[PBE+D3(BJ)] AuBiAsF [P3m1] (remark: doubtful: the cell's symmetry or starting geometry may have kept it from a lower structure): formation enthalpy = -0.38 eV atom⁻¹
[PBEsol] Hf2ZrCN2 [P-3m1]: a = 3.220 Å, c = 7.884 Å, D_calc = 11.46 g/cm^3, mean distance to the closest neighbouring atom = 2.274 Å, shortest N–neighbor distance in the first coordination shell = 2.277 Å, maximum first-shell bond length around nitrogen = 2.283 Å